At the r2SCAN+D3(BJ)-ATM level, a $\mathrm{v_{C}}^{×}$ center (site 2 of 5) in Zr$_3$TiMoC$_5$ in #8 (30-atom cell) shows a mean density of states in a window of roughly ±0.4 eV centred on E$_F$ of 0.309 states/eV per atom.
At the HISS level, W substituting for Mo in MoRu2Ni2 in I4mm (1 in 5) shows a mean density of states in a window of roughly ±0.4 eV centred on E$_F$ of 0.714 states/eV per atom.
At the PBEsol level, a $\mathrm{Pd_{Ni}}$ center (next to 12 Ni) in Ni$_3$Cu$_3$Al$_2$ in #156 (8.33% Pd) shows a mean density of states in a window of roughly ±0.4 eV centred on E$_F$ of 0.800 states/eV per atom, a near-E$_F$ spin polarization of -29.50 % and a largest atomic spin magnetic moment of 0.533 μB.
At the r²SCAN level, a $\mathrm{v_{Si}}^{×}$ center in Sr$_3$Pd$_7$Si$_2$ in #12 (36-atom cell) shows a mean density of states in a window of roughly ±0.4 eV centred on E$_F$ of 0.355 states/eV per atom.